Simulation summary

amorphous InGaZnO4 with a low mass density of 5.53 g cm⁻³, O atom (bonded to 1 Ga and 2 Zn; 3.51 Å from the defect) at an O vacancy holding one H (charge -1; as H on metal; the missing O was bonded to 1 In and 2 Zn; nearest metals Zn at 1.2 Å, In at 1.9 Å, Zn at 2.1 Å, Ga at 3.1 Å and Zn at 3.7 Å) by LAK on r2SCAN geometries (remark: such values missed their lab check; a learned potential made the glass; metals trap two of the electrons, and in HSE06 such forms are almost never as stable as charge +1; includes a lasting rearrangement of the glass) -> ¹⁷O quadrupole coupling constant (C_Q) 5.03 MHz